With r2SCAN+rVV10, we obtain for CdZnTe2 [I-42d] an E_form of -0.52 eV atom⁻¹.